low-density amorphous InGaZnO4 (5.53 g/cm³), O atom (bonded to 1 In and 2 Ga at 1.80 to 2.25 Å), melt-quench model no. 1, without defects by HSE06 on r2SCAN geometries (remark: such values missed their lab check; a learned potential made the glass) -> nuclear quadrupole coupling constant C_Q of ¹⁷O 5.04 MHz